Simulation summary

According to HSE06+D3(BJ), C26H12Se8 (space group P-1, #2) has a formation energy from the elements of 0.23 eV per atom. According to r2SCAN meta-GGA, Al13C2 (space group R-3m, #166) has a formation energy from the elements of 0.19 eV per atom. According to DFT (PBEsol), Au3Ge (space group Pmmn, #59) has a formation energy from the elements of 0.03 eV per atom. According to DFT (PBEsol), CuBiO2 (space group P21/m, #11) has a formation energy from the elements of -0.95 eV per atom.